Calculated properties

PbI$_2$ (lead diiodide) in P4$_2$/mnm, no. 136 | r²SCAN+rVV10 | formation energy: -0.68 eV/atom; vs experiment: PbI2 (P-3m1): formation enthalpy = -41.9 kcal/mol (298 K)
Ta5WTe2 in Pmma | r²SCAN+rVV10 | formation energy: -0.17 eV/atom
SrCu$_2$As$_4$ in I4/mmm, no. 139 | HSEsol | formation energy: -0.30 eV/atom
Cs$_9$GdTe$_6$ in Cm, no. 8 | DFT-PBE | formation energy: -1.10 eV/atom